DFT results

LDA predicts that a 2D slab of VS2 in P-3m1, No. 164 (2 layers) has a work function of 5.78 eV. PBEsol gives a neutral Te-on-Ga antisite in a sheet of GaTe (36-atom cell) (remark: doubtful) a work function of 4.71 eV.